First-principles data

DFT-r2SCAN predicts that C at the (10-13)[1-210] symmetric tilt grain boundary in hcp Ru (1.5 solute atoms per nm²) (remark: this method missed its lab check) has a segregation energy at the most stable site, relative to the most stable site in bulk Ru (negative = bound) of -1.34 eV.